Computed values

compound; symmetry; method; result
Os₁₂GeSi₁₁; P3, trigonal; DFT-r2SCAN; "density 13.58 g/cm³; energy above competing phases 18 meV/atom; cohesive energy 6.69 eV/atom"
ZrTeSe₂; Pmn2₁, orthorhombic; r²SCAN+rVV10; "density 6.01 g/cm³; energy above competing phases 48 meV/atom; cohesive energy 4.60 eV/atom"
Ga₂InN₃; Cc, monoclinic; r²SCAN+rVV10; "density 6.54 g/cm³; energy above competing phases 28 meV/atom; cohesive energy 4.35 eV/atom"
Ni₃Ca₄LiH₁₂; Im3̄m, cubic; DFT-r2SCAN; "density 3.34 g/cm³; energy above competing phases 23 meV/atom; cohesive energy 3.11 eV/atom; states at Fermi level 0.19 per eV per atom"
Mo₃Sb; Pm3̄n, cubic; r²SCAN+rVV10; "density 10.40 g/cm³; cohesive energy 5.12 eV/atom; states at Fermi level 0.58 per eV per atom"
ordered Ga₀.₅Al₀.₅N; R3m, rhombohedral; DFT-r2SCAN; "density 4.75 g/cm³; energy above competing phases 20 meV/atom; cohesive energy 5.12 eV/atom"
Au₃Pd₂Li₁₀; P6/mmm, hexagonal; DFT-r2SCAN; "density 6.69 g/cm³; energy above competing phases 5 meV/atom; cohesive energy 2.70 eV/atom; states at Fermi level 0.30 per eV per atom"
Cs₄Na₂Y₂O₂F₁₀; Fmmm, orthorhombic; r²SCAN+rVV10; "density 4.33 g/cm³; energy above competing phases 48 meV/atom; cohesive energy 4.73 eV/atom"